Calculated properties

Mg₃Gd (Fm3̄m, No. 225), (110) surface, 5.1 Å film; DFT (PBEsol) (remark: not the ground state); surface energy 0.87 J m-2
Hf2ZrS4Te2 (C2/m), sheet, 1 layer; HSE06+D3; ⟨d_NN⟩ 2.605 angstrom; vertical distance between the top and bottom atoms 3.648 angstrom; lattice constant a 3.758 angstrom; b lattice parameter 19.44 angstrom